DFT results

| Crystal | Space group | Theory | Result |
|---|---|---|---|
| AuBiAsCl | #160 | PBE+D3(BJ) | theoretical density 7.363 g cm⁻³; ⟨dNN⟩ 2.548 Å; cell length a 3.951 Å; cell parameter along the c axis 25.84 Å; ⟨d⟩ from the Cl site to its 3 NNs 2.684 Å |
| TiSiO₄ (titanium orthosilicate) | #109 | DFT-PBEsol | theoretical density 4.267 g cm⁻³; ⟨dNN⟩ 1.790 Å; cell length a 6.178 Å; cell parameter along the c axis 5.708 Å; ⟨d⟩ from the Ti site to its 6 NNs 1.938 Å |